Computed values

When Ni_Si in diamond cubic Si (charge -2, spin 1, about C3v symmetry, nucleus: Si with 4 Si at 2.34 to 2.36 Å, 3.95 Å from the atom with the most spin, mean of 3 alike) is calculated with PBEsol on HSE06 geometries, the Voronoi spin population of the atom is 0.013 electrons.
We ran r²SCAN on HSE06 geometries on Y_Si in beta-Si3N4 (P63/m, No. 176) (charge 0, spin 1/2, about Cs symmetry, nucleus: Si with 4 N at 1.71 to 1.75 Å, 1.73 Å from the atom with the most spin) and found that its Voronoi spin population of the atom is -0.004 electrons.
When interstitial C next to interstitial N in 4H-SiC (P63mc) (4H polytype, charge 0, spin 1/2, about C1 symmetry, nucleus: Si with 4 C at 1.84 to 1.89 Å, 2.75 Å from the atom with the most spin) is calculated with hybrid DFT (HSE06) (remark: this charge is never the stable one), the Voronoi spin population of the atom is 0.038 electrons, the s contribution to the site's PAW-sphere spin magnetisation is 0.011 electrons, the p-projected spin magnetization within the atom's PAW sphere is 0.019 electrons and the d-projected spin magnetization within the atom's PAW sphere is 0.003 electrons.
We ran r²SCAN on HSE06 geometries on V_O in monoclinic HfO2 (P21/c, No. 14) (charge -2, spin 1, on the O site with 4 Hf at a mean 2.20 Å, about C1 symmetry, nucleus: Hf with 6 O at 2.06 to 2.28 Å, 3.86 Å from the atom with the most spin) (remark: the ground state is unsure) and found that its Voronoi spin population of the atom is 0.166 electrons.
When P_Si in alpha-quartz SiO2 (P3221, No. 154) (charge 0, spin 1/2, about C2 symmetry, nucleus: Si with 4 O at 1.61 to 1.62 Å, 3.02 Å from the atom with the most spin, mean of 2 alike) is calculated with PBEsol on HSE06 geometries (remark: this charge is never the stable one), the Voronoi spin population of the atom is 0.005 electrons.